DFT results

With r2SCAN meta-GGA, we obtain for an In atom (bonded to 5 O; 2.52 Å from the defect) at an O vacancy (charge 0; the missing O was bonded to 4 In; nearest metals In at 2.0 Å, In at 2.0 Å, In at 2.5 Å, In at 3.0 Å and Zn at 3.4 Å) in amorphous InGaZnO_x (In/Ga/Zn molar ratio 10/1/1) (remark: not checked against measurements; a learned potential made the glass; it may ionize in a larger cell; with the core hole its sign may differ) an In 1s BE shift (initial state only) vs. mean In BE of the defect-free film of 0.15 eV and a change in the atom's initial-state In 1s binding energy on introducing the defect of 0.12 eV.